Calculated properties

Mn2ReCSn (P4/mmm), +0.5% biaxial strain in the (001) plane by DFT (PBE) => magnetic moment 0.53 μB/atom
ordered ZnS₀.₂₅Se₀.₅Te₀.₂₅ (C2, No. 5) by DFT (PBE) => volume 24.1 Å³/atom
Sc₆InN₇ (R3̄m, No. 166), +0.75% axial strain in the [112̄0] direction by PET-OMat-S (machine-learned potential) => volume 11.8 Å³/atom
ordered Ge₀.₂₅Si₀.₇₅O₂ (C2, No. 5), biaxially strained by -1% in the (001) plane by DFT (PBEsol) => hole mass (harmonic mean over directions) 2.416 m_e, energy relative to the unstrained cell 0.711 meV/atom, mean in-plane stress, positive in tension -0.524 GPa
CaCO3 (Pnma), +2% uniaxial strain along [001], other dimensions held by DFT (PBE) => calculated band gap 4.68 eV
rock-salt HfC, biaxially strained by -0.5% in the (001) plane by DFT (PBE) => lowest optical phonon at the zone centre (negative if imaginary) 418.2 cm⁻¹
GeSb₂Se₂Te₂ (R3̄m, No. 166) by PBE+D3(BJ) => density of states within about 0.2 eV of the Fermi level 0.439 states/eV per atom
HfCrN₂ (P4/mmm, No. 123), constrained to the TiCrN₂ lattice by DFT (PBEsol) => magnetic moment 0.60 μB/atom
α-B₆O, -1.5% axial strain in the [0001] direction by r2SCAN meta-GGA => electron effective mass 0.33 m_e
ordered AuGa₀.₅Al₁.₅ (Pmmm, No. 47), under an applied pressure of 3 GPa by DFT (PBE) => density of states within about 0.2 eV of the Fermi level 0.383 states/eV per atom
ordered In₀.₅Ga₀.₅As (Cm, No. 8), +1.6% axial strain in the [010] direction by DFT (PBEsol) => lattice constant a 13.73 Å, lattice constant b 4.214 Å, lattice constant c 7.173 Å, density 5.438 g/cm³, mean distance to the nearest neighbour 2.503 Å, shortest distance from As to its first shell of neighbours 2.449 Å
ordered YSc₀.₅In₀.₅N₂ (C2/m, No. 12), +2% (100) biaxial strain, out-of-plane dimension fixed by DFT (PBE) => lowest optical phonon at the zone centre (negative if imaginary) 90.01 cm⁻¹, mean electronic relative permittivity 9.594, long-wavelength refractive index (mean over directions) 3.097
rhombohedral Al₄C₃, biaxially strained by +4.5% in the (0001) plane by DFT (PBEsol) => electron effective mass 0.30 m_e
hcp La by DFT-LDA => density of states within about 0.2 eV of the Fermi level 1.772 states/eV per atom, mean Fermi velocity 3.846 10⁵ m/s
Ti₃SiO₈ (Cmmm, No. 65) by DFT (PBE) => volume 10.0 Å³/atom
HfZr (R-3m), at 3 GPa by PET-OMat-S (machine-learned potential) => volume 22.1 Å³/atom
AlCl₃ (Pm3̄m, No. 221) by HSE06 hybrid DFT => calculated band gap 1.73 eV
Ag₂BiAsSnS₆ (P312, No. 149) by SevenNet-l3i5 (machine-learned potential) => volume 22.6 Å³/atom
TiVWGe₆ (P2, No. 3) by MACE-MPA-0 (machine-learned potential) => volume 15.3 Å³/atom
Ag₆ZnSi (Pmm2, No. 25), biaxially strained by +2.25% in the (001) plane by WC => volume 16.6 Å³/atom
Cu₂Se (Pn3̄m, No. 224) by revPBE => calculated smallest direct gap 1.479 eV [observed: Cu2Se (fluorite, Fm-3m): band gap = 1.2 eV (300 K, direct, uncertain)]
VTa₃Si₄ (Pmm2, No. 25) by PET-OMAD-S (machine-learned potential) => formation energy -0.35 eV/atom
cubic In₂Ge₂O₇ by DFT (PBEsol) => lattice constant a 9.766 Å, density 6.944 g/cm³, mean distance to the nearest neighbour 1.953 Å, shortest distance from In to its first shell of neighbours 2.114 Å, longest distance from In to its first shell of neighbours 2.114 Å
TaAsO (C2/m, No. 12) by SevenNet-l3i5 (machine-learned potential) => lowest optical phonon at the zone centre (negative if imaginary) 40.34 cm⁻¹